At the GFN1-xTB (tight binding) level, tetragonal VPd₇ in I4/mmm (under uniaxial strain of +2% in the [110] direction, other dimensions fixed) shows a lowest optical phonon at the zone centre (negative if imaginary) of 81.99 cm⁻¹.

According to DFT (r2SCAN), AlGaAsSb in R3m has a lowest optical phonon at the zone centre (negative if imaginary) of 57.86 cm⁻¹, a mean lattice thermal conductivity at 300 K of 27.54 W/(m K), a lattice thermal conductivity across the c axis at 300 K of 27.49 W/(m K), a lattice thermal conductivity along the c axis at 300 K of 27.63 W/(m K) and a mean lattice thermal conductivity at 300 K with a single isotope of each element of 28.14 W/(m K).